Simulation summary

At the r2SCAN+rVV10 level, a tetragonal SnO(001)/tetragonal Ba3SiO5(110) stack shows a work of separation of 0.541 J/m², a shortest distance across of 2.05 Å and an interface dipole of 2.00 eV.
At the r2SCAN+rVV10 level, a monoclinic Ga4GeO8(20-1)/orthorhombic InS(010) stack shows a work of separation of 0.946 J/m², a shortest distance across of 2.16 Å and an interface dipole of 0.754 eV.
According to DFT-r2SCAN, PaN (protactinium nitride) [Fm-3m] has an energy of formation of -1.78 eV/atom.
At the r2SCAN+rVV10 level, the 2D heterostructure SiH/In2Se3-tet shows a binding energy of 7.98 meV/Å², a spacing of 2.78 Å and an interface dipole of 0.0134 eV.